Computed values

Formula  Symmetry  System  Theory  Energy of formation [eV/atom]  observed
AgPO3  C2221  no spin  r2SCAN+rVV10  -1.7  -
GeHMgRh  P4/nmm  -  DFT (PBEsol)  -0.3  -
C4Cl2Hg2N4Zn3  C222  -  r2SCAN+rVV10  0.0  -
3R-molybdenum disulfide  -  -  r2SCAN+rVV10  -1.0  MoS2 (P63/mmc): formation enthalpy -275 kJ/mol (298 K)